Calculated properties

## wurtzite aluminium nitride (P63mc), aluminum on the nitrogen site (Al_N), N↑ − N↓ equivalent to 1 μB at q = +3 and 0 μB at q = +2, higher-lying local minimum at q = +2
HISS results
remark: one charge is never the lowest (negative U); such values missed their lab check
relaxation energy in charge state +3, from the equilibrium geometry of charge state +2: 0.90 eV
Huang–Rhys factor in charge state +3, starting from the geometry of charge state +2: 18
effective phonon frequency ħΩ for charge state +3 in the +3/+2 configuration coordinate diagram: 44 meV
relaxation energy in charge state +2, from the equilibrium geometry of charge state +3: 0.91 eV
Huang–Rhys factor in charge state +2, starting from the geometry of charge state +3: 18
effective phonon frequency ħΩ for charge state +2 in the +3/+2 configuration coordinate diagram: 45 meV

## elementary step SiH3N(CH3)2* → N(CH3)2* + SiH3* on NiSi(111) (Ni/Si termination) precovered with 1.7 CH2CHCH2 per nm², A = 1.16 nm²
rev-vdW-DF2 results
remark: this method missed its lab check on clean surfaces' barriers; an adsorbed state may be short-lived
ETS − EIS, with the adsorbed reactant as initial state: 0.20 eV

## theta-aluminium oxide, silicon–silicon complex (Si_Al–Si_Al), charge +1, spin 1/2, on the Al site with 4 O at a mean 1.77 Å and the Al site with 4 O at a mean 1.77 Å, about Cs symmetry, nucleus: O with 2 Si at 1.73 Å and 1 Al at 1.88 Å, 1.73 Å from the atom with the most spin
HSE06 results
remark: this charge is never the stable one
a_iso(¹⁷O): -175 MHz
anisotropic ¹⁷O hyperfine coupling constant b (A∥ = a + 2b): -18.7 MHz
e²qQ/h for ¹⁷O: 4.94 MHz
electric field gradient asymmetry parameter: 0.27
∫(ρ↑ − ρ↓) dV over the atom's Voronoi cell: 0.126 electrons
atomic s spin population ρs (PAW sphere): 0.018 electrons

## hydroxylated β-Ga2O3(010) at a terminal OH coverage of 5.8 nm⁻² and a bridging OH coverage of 5.8 nm⁻², C atom (in CHO2; bonded to H and 2 O) of the adsorbed product of the step OH* + HCOOH → O2CH* + H2O, adsorption density 0.73 nm⁻²
r2SCAN ΔSCF on r2SCAN+rVV10 geometries results
remark: its lab check passed, but had no case like this; the product may have lower forms; less sure, as electrons probably drifted into a level that the hole pulls down
C 1s binding energy (referenced to the vacuum level of the adsorbate-free surface, calibrated to one measured line): 293.88 eV

## a single Bi adatom on bare rutile TiO2(110), unreacted with the surface
rev-vdW-DF2 results
remark: the same calculation in r2SCAN+rVV10 missed its lab check; depends on the slab's thickness
adatom binding energy Eb, free-atom reference (positive = bound): 1.11 eV

## Mg/Ta co-doped tetragonal ZrO2 (P42/nmc) with 6.25% Mg and 12.5% Ta on the cation sites, stress-free, Zr26Ta4Mg2O64 SQS supercell, one configuration
PBEsol results
remark: the same calculation in r2SCAN+rVV10 missed its lab check
energy difference from the polar Pca2_1 phase, E − E(Pca2_1): 24.6 meV per formula unit

## a single N adatom on bare MgO(100)
rev-vdW-DF2 results
remark: the same calculation in r2SCAN+rVV10 missed its lab check on barriers; assumes that the spin changes freely along the path
activation energy for adatom hopping along the easiest direction: 0.956 eV

## *CH3CNHCH2 → *CH3CNHCH + *H on the Co/Si-terminated CoSi2(110) facet
rev-vdW-DF2 results
remark: not checked against measurements
reaction energy for separately adsorbed reactants and products: 0.19 eV

## diamond cubic elemental silicon, indium–antimony complex (In_Si–Sb_Si), ground-state configuration in each charge state
DD-r2SCAN results
relaxation volume in charge state 0: 22.6 Å3
formation energy sensitivity to equibiaxial tensile strain in the (001) plane for the defect with charge 0, ∂E_form/∂ε: -176 meV/%
lowest slope of formation energy vs. tensile strain among defect orientations, uniaxial stress along [110], charge 0: -88 meV/%
maximum ∂E_form/∂ε over orientations, uniaxial tension along [110] with lateral relaxation, charge state 0: -78 meV/%

## vanadium aluminium carbide (P63/mmc), niobium diffusing by the vacancy mechanism, on the Al sublattice, in a pair with one Al vacancy
r2SCAN results
m_Nb at the TS: 0 Bohr magnetons
defect relaxation volume in the saddle-point configuration: 2.2 Å3
minimum Nb-V distance at the transition state: 2.47 angstrom
minimum Nb-Al distance at the transition state: 2.58 angstrom

## decomposition of surface-bound HCHO to surface-bound HCO and H on Mo(110) with 1.8 coadsorbed CH2CHCHCH2 per nm², A = 1.12 nm²
harmonic transition-state theory on r2SCAN+rVV10//rev-vdW-DF2 results
remark: the same calculation in rev-vdW-DF2 missed its lab check on clean surfaces' barriers; the layer has a lower arrangement that the search missed
log10 of the rate constant of the forward reaction in s⁻¹ at 200 °C: 9.9
log10 of the rate constant of the forward reaction in s⁻¹ at 300 °C: 10.5
log10 of the rate constant of the forward reaction in s⁻¹ at 400 °C: 10.9
log10 kb (s⁻¹ per site, unit coverages) at 300 °C: 3.5

## niobium monophosphide (I41md), NbAs-type crystal, [001] tensile test, cell otherwise free to relax
r2SCAN results
d_min(Nb–P) at peak stress (neighbor pairs of the unstrained lattice): 2.58 angstrom
maximum Nb–P bond length at peak stress (bonds as defined in the unstrained crystal): 2.93 angstrom

## hafnium dioxide, O primary knock-on atom (PKA), 192-atom baddeleyite supercell (monoclinic, a < b < c, β = 99°) at 0 K, recoiling atom bonded to 3 Hf, launched along [0.28 -0.91 -1] 45° away from a bonded-neighbour direction, passing the O atom 2.5 Å ahead at 0.3 Å, one trajectory, recoil energy 39.1 eV
r2SCAN molecular dynamics results
remark: the pseudopotentials are a few % off in the closest collision
distance between the recoiling atom and its original site 2.59 fs into the recoil: 0.56 angstrom
distance between the recoiling atom and its original site 3.64 fs into the recoil: 0.77 angstrom
distance between the recoiling atom and its original site 5.83 fs into the recoil: 1.18 angstrom
distance between the recoiling atom and its original site 8.3 fs into the recoil: 1.57 angstrom
distance between the recoiling atom and its original site 12.83 fs into the recoil: 2.02 angstrom
distance between the recoiling atom and its original site 19 fs into the recoil: 2.24 angstrom

## CoSi2(001)/Pca2_1-Hf0.5Zr0.5O2(001)/CoSi2(001) junction in short circuit with Si termination of both electrodes, 10 cation layers thick, ordered alloy, fluorite-type CoSi2 strained to match the film, abrupt interfaces, single domain, polarization referenced to cubic fluorite
TASK on r2SCAN+rVV10 geometries results
remark: the same calculation in r2SCAN+rVV10 missed its lab check; the electrode is strained by up to 5.1%; includes any change in the interface's bonding
ΔΦB for electrons (P away from electrode − P toward electrode): -0.05 eV

## copper (Fm-3m), pair of substitutional nickel (replacing copper) and interstitial carbon atoms, 108-site cell, d_pair = 3.13 Å, 3 host neighbors in common, CN(C–Cu) = 6
r2SCAN results
Ni site moment, m(Ni): 0.00 Bohr magnetons
C site moment, m(C): 0.00 Bohr magnetons

## TS3 (aq.) of Ge-O bond hydrolysis in cluster Ge(OH)3-OGe(OH)3 modelling GeO2 by neutral water, 4 further explicit waters, in pure water, associative path; at this point: H transfer
ωB97M-V/SMD//B3LYP-D4 results
Wiberg bond index (WBI) for the Ge-O bond to the departing group: 0.43
partial charge on the central Ge from IAO population analysis: 1.73 e
IAO charge on the leaving O: -0.85 e